monoclinic La6AsP3Se2 (space group #5), +2.4% biaxial strain in the (100) plane, other dimensions held by r2SCAN+SOC → electronic density of states near the Fermi level (within about 0.4 eV) 0.356 states/eV per atom, E_strained − E_unstrained 16.41 meV atom⁻¹, mean in-plane stress σ∥ (positive = tensile) 3.682 GPa
monoclinic Rb2NaInCl4 (space group #10) by HSE06 → frequency of the highest optical mode at Γ in the computed cell 161.5 cm^-1
trigonal MgTlSbCl6 (space group #149) by rVV10+SOC (remark: doubtful: it relaxed to a cell whose proportions differ from the given one's by over 8%) → volume per atom 29.7 Å³ per atom
LiScS2 (space group P-3m1) by PBEsol (remark: without LO-TO splitting) → top zone-centre optical mode 425 cm^-1
chalcopyrite CdSiP2, -1% biaxial strain in the (001) plane by r²SCAN → volume per atom 21.0 Å³ per atom
rhombohedral Al5P2As2Sb (space group #160) by r²SCAN → ΔHf -0.56 eV per atom
NbW3 (space group Immm) by PBEsol → frequency of the lowest Γ-point optical mode (negative values denote imaginary frequencies) 153.1 cm^-1, electron-phonon mass enhancement parameter λ 0.181, 300 K electron mean free path 25.90 nm
orthorhombic InAl2As3 (space group #44), at 2 GPa by PBEsol → frequency of the lowest Γ-point optical mode (negative values denote imaginary frequencies) 62.23 cm^-1, isotropic average of the lattice thermal conductivity tensor at 300 K 19.43 W/m-K, average κL at 300 K (isotopically pure) 19.46 W/m-K
Nb2WMo (space group C2/m) by rVV10 → volume per atom 17.4 Å³ per atom
monoclinic AlTe (space group #12) by rev-vdW-DF2 → volume per atom 31.9 Å³ per atom
orthorhombic TaWAl (space group #42) by PBEsol → elastic Debye temperature θD 359.3 K
monoclinic SnW2Se6 (space group #12) by rVV10 → volume per atom 23.9 Å³ per atom
monoclinic TiPtSSe3 (space group #6) by optB88-vdW (remark: without LO-TO splitting) → top zone-centre optical mode 402 cm^-1
hexagonal FeTe (space group #194), on the lattice of PdTe by HISS → electronic density of states near the Fermi level (within about 0.2 eV) 0.240 states/eV per atom, spin polarisation of the electronic states near the Fermi level 86.09 %, max. atomic spin moment ms 2.528 μB; vs observed: unstrained FeTe (P4/nmm): ordered moment = 2 μB (for Fe)
tetragonal B4CO4 (space group #82) by HSE06 → cell parameter a 5.686 Å, lattice constant c 3.679 Å, density 3.330 g/cm^3, average nearest-neighbor distance ⟨dNN⟩ 1.499 Å
tetragonal Ta3Nb5Mo4 (space group #139) by LDA (VWN) → electronic density of states near the Fermi level (within about 0.4 eV) 0.963 states/eV per atom